First-principles data

crystal & system & method & remark & initial-state contribution to the W 4f7/2 core-level shift relative to W bonded to 6 F in gas-phase WF₆ [eV] \\
\hline
clean (110)-oriented InP surface & W atom (in F5W; bonded to 5 F, and to P of the surface) of the adsorbed product of the step WF6 → WF5* + F*, coverage 0.68 per nm² & r2SCAN ΔSCF on r2SCAN+rVV10 geometries & not checked against measurements; the product may have lower forms; less sure for a transition metal in a compound & -1.49 \\
OH-terminated α-cristobalite SiO₂(101) bearing 4.9 single Si–OH groups per square nanometer & W atom (in F4HO2W; bonded to 4 F and O, and to O of the surface) of the adsorbed product of the step O-WF5* + H2O2 → O-WF4(OOH)* + HF (earlier: WF6 binds at O-H and loses F as HF), coverage 0.61 per nm² & r2SCAN ΔSCF on r2SCAN+rVV10 geometries & not checked against measurements; the product may have lower forms; less sure for a transition metal in a compound & -1.51 \\